First-principles data

crystal  space group  case  functional  remark  E_surf [J/m2]
Sc2Ta3C4  C2/m  (001) surface, 6.9 Å film  DFT-PBEsol  -  1.83
W2NbZrN4  P-6m2  (11-20)-oriented surface, film 7.3 angstroms in thickness  rMS-RPBEl  doubtful: it includes the strain energy of another functional's geometry  1.80
Al6AgNiPt2  P3m1  (11-20)-oriented surface, film 8.4 angstroms in thickness  DFT-HSE06  doubtful: it includes the strain energy of another functional's geometry  1.43
Hf2Se3  P21/m  (010) surface, 11.0 Å film  DFT-r2SCAN  -  0.84
CoRhMnSi  F-43m  (110)-oriented surface, film 4.1 angstroms in thickness  MACE-MPA-0 (machine-learned potential)  -  1.59
NbPt3  Pmmn  (100) surface, 6.8 Å film  DFT (LDA)  doubtful: it includes the strain energy of another functional's geometry  2.22
B1 uranium antimonide  -  (001)-oriented surface, film 18.3 angstroms in thickness  DFT-PBEsol  -  0.76
CaSiN2 (calcium silicon nitride)  I-42d  (110)-oriented surface, film 9.2 angstroms in thickness  MS1  doubtful: it includes the strain energy of another functional's geometry  1.50